With RPBE ΔSCF on r2SCAN+rVV10 geometries, we obtain for a surface Ti atom (bonded to 5 N, and to F of the adsorbate; 0.1 Å above the adsorbate-free surface's top heavy atom; one of 4 alike) beside reacted SF6 (split into F2S (with no bond to the surface) and 4 × F (on Ti)) on clean TiN(100) (coverage 0.86 per nm²) (remark: its lab check passed, but had no case like this; its calibration, in a metal, may not carry over; other products may be lower) a core-level Ti 2p3/2 binding energy (from the Fermi level, calibrated to one measured line) of 455.58 eV.